Computed values

## InGaN2 (space group P3m1), +1% biaxial strain in the (10-10) plane
GFN1-xTB (tight binding) results
elastic strain energy: 1.458 meV atom⁻¹
half-trace of the in-plane stress tensor (compression negative): 1.552 GPa

## hafnium titanate (space group I-4m2, No. 119), +2.4% biaxial strain in the (001) plane, other dimensions held
DFT (LDA) results
elastic strain energy: 20.55 meV atom⁻¹
half-trace of the in-plane stress tensor (compression negative): 10.94 GPa

## BGaP2 (space group P-4m2, No. 115), -3% biaxial strain in the (001) plane
DFT-PBEsol results
elastic strain energy: 20.41 meV atom⁻¹
half-trace of the in-plane stress tensor (compression negative): -7.378 GPa

## Mo2S3Se (space group Pmn2_1, No. 31), +3% biaxial strain in the (010) plane
PBE+D3(BJ) results
elastic strain energy: 24.38 meV atom⁻¹
half-trace of the in-plane stress tensor (compression negative): 7.141 GPa